First-principles data

- Co2Ga3V (P4/mmm), (1 1 0) surface, slab thickness = 3.9 Å: HSE06 calculated band gap 0.00 eV
- As4BeGe2Zn (I-42m), (1 0 0) surface, slab thickness = 13.8 Å: HISS calculated band gap 0.21 eV
- CaGa2SiN4 (I-42m), (100) surface, 4.9 Å film: r²SCAN calculated band gap 0.53 eV
- Bi2Sr3 (P-3m1), (11-20) surface, slab thickness = 5.6 Å: HSE06 calculated band gap 0.80 eV
- Mn2Fe3Ge3 (R-3m): LDA (VWN) calculated band gap 0.00 eV
- ordered AlAs0.25Sb0.75 (P3m1), (11-20) surface, slab thickness = 8.5 Å: HSEsol calculated band gap 1.86 eV
- Ag2AuSn (I-4m2), (1 0 0) surface, slab thickness = 6.5 Å: MS-PBEl calculated band gap 0.00 eV
- Ba3Mg2Zn (P4/mmm), (1 0 1) surface, slab thickness = 11.7 Å: HSE06 calculated band gap 0.00 eV